Simulation summary

Calculations on the LaYGeSe (11-20) surface (R3m) (6.3 Å film) with hybrid DFT (HSE06) yield a calculated VBM–CBM gap of 0.0 eV.
With DFT (PBEsol), we obtain for CsRbMn<sub>2</sub>Br<sub>6</sub> (P-6m2) (remark: not the ground state) a m<sub>e</sub>* of 1.30 m0.
Calculations on a neutral Ti antisite on the Al site in TiCu<sub>2</sub>Al (P2/m) (36-atom cell, from the pure elements) with DFT (r2SCAN) yield a defect formation energy of 0.3 eV.
With r2SCAN+D3(BJ), we obtain for the (110) surface of Ga2PSb (I-42d) (12.3 Å film) an E<sub>vac</sub> − E<sub>VBM</sub> of 5.1 eV.
Calculations on the VRuRhZn (110) surface (F-43m) (4.2 Å film) with HISS+SOC yield a vacuum work function of 4.8 eV.
With hybrid DFT (HSE06), we obtain for substitutional Al on the Si site (next to 6 Co, 1 Mo and 6 Si) in MoCo<sub>3</sub>Si<sub>4</sub> (R3) (1 in 16) (remark: doubtful: it includes the strain energy of another functional's geometry) a substitution energy of 0.2 eV.
With DFT (r2SCAN), we obtain for the (001) surface of La8Al2Ge (C2/m) (13.4 Å film) an average distance from each atom to its closest neighbor of 3.153 Å, a distance between the top and bottom atomic planes of the slab of 12.37 Å and a separation of the closest pair of atoms of 3.059 Å.
With HSE06@PBE, we obtain for the Ga<sub>5</sub>PAs<sub>4</sub> (100) surface (Imm2) (7.9 Å film) an electron affinity (EA) of 3.7 eV.
Calculations on the (100) surface of Ca2B2SiO7 (P-421m) (7.1 Å film) with DFT (r2SCAN) yield a surface energy of 0.9 J m⁻².
With vdW-DF2, we obtain for the BaAg<sub>4</sub>Sb<sub>2</sub> (100) surface (P4<sub>2</sub>/mnm) (12.7 Å film) an average DOS within approximately ±0.2 eV of the Fermi level of 0.283 states/eV per atom.
With hybrid DFT (HSE06), we obtain for Zn<sub>6</sub>SeTe<sub>5</sub> (Pm) a calculated widest gap in the density of states around E<sub>F</sub> of 1.905 eV and a calculated electronic gap between occupied and empty levels of 1.905 eV.
Calculations on IrRh2Pt (P4/mmm) with PET-OMAD-S (machine-learned potential) (remark: without LO-TO splitting) yield a maximum zone-center phonon frequency (no LO-TO splitting) of 227 cm^-1.